Computed values

Calculations on an O atom (of a hydroxyl; neighbours In at 2.17 Å (which has 6 O), In at 2.19 Å (3 O); H at 1.048 Å; 1.05 Å from the defect) at interstitial H (charge -1; as a hydroxyl; nearest metals Ga at 2.2 Å, In at 2.6 Å, In at 2.6 Å, Zn at 2.9 Å and In at 3.4 Å) in melt-quenched amorphous InGaZnO₄ (quench rate 270 K/ps) with HSE06 on r2SCAN geometries (remark: such values missed their lab check; a learned potential made the glass; it may ionize in a larger cell; metals trap two of the electrons, and in HSE06 such forms are almost never as stable as charge +1) yield a ¹⁷O NMR quadrupolar coupling parameter C_Q of 3.51 MHz and a quadrupolar asymmetry parameter η_Q of 0.73.